First-principles data

compound; symmetry; measured; functional; result
LiNpO4; Cmmm; -; HSE06; theoretical band gap 2.7 eV
cubic InN; -; "density 6.97 g/cm³ (cubic, X-ray); InN (P63mc): cohesive energy 3.86 eV per atom (heats of formation)"; r2SCAN+rVV10; "density 6.91 g/cm³; energy above competing phases 13 meV/atom; cohesive energy 3.86 eV/atom; states at Fermi level 0.00 per eV per atom"